CSi₇ [C2/m] | vdW-DF-cx | density of states within about 0.2 eV of the Fermi level 0.388 states/eV per atom
CoAg₃Cu₂ [C2/m] | MACE-MPA-0 (machine-learned potential) | volume 15.0 Å³/atom
ZrRu2Sn [Fm-3m], neutral Ru-on-Sn antisite, 32-atom cell, from the pure elements | HSE06 (remark: doubtful: it includes the strain energy of another functional's geometry) | formation energy 3.75 eV
Ta₂NbP₃, thin (101̄0)-oriented layer, ~10 Å thick ({11-20} of the parent hexagonal lattice), outermost Ta replaced by Ti | optB88-vdW | calculated band gap 0.00 eV
(110)-oriented SnPtO₄ surface [I4₁md], film 9.3 angstroms in thickness | HISS+SOC | calculated band gap 2.83 eV
Rb₃TaSe₂Po₂ [Fmm2] | PBEsol | formation energy -0.79 eV/atom
Cd₂HgZnTe₄ [Pm], neutral Te vacancy defect (next to 3 Cd and 1 Zn), 32-atom supercell, referenced to the pure elements | LDA (remark: doubtful: it includes the strain energy of another functional's geometry) | formation energy 2.81 eV
AuAgC4N4 [P2/c], Se substituting for N (site 2 of 2), 1 in 16 | r2SCAN | net spin moment of the cell 1 μB | largest spin moment on one atom 0.195 μB